formula; case; method; average bond length for the stretching mode [angstrom]; longitudinal Cartesian force constant between the bonded atoms [eV/Å²]; H-bond length d(H···O) [angstrom]
α-cristobalite SiO2(101) slab bearing 4.9 single silanols (≡Si-OH) per square nanometer of surface; band of the O-H stretch of hydrogen-bonded OH bonded to Si (one mode per cell) at the reacting site before the step Zn-O-H* + HfCl4 → Zn-O-HfCl3* + HCl (earlier: ZnMe2 binds at O-H and loses Me as CH4, then H2O replaces the grafted group's Me with OH, releasing CH4), 1.6 nm² cell; r2SCAN+rVV10; 1.002; 32.2; 1.62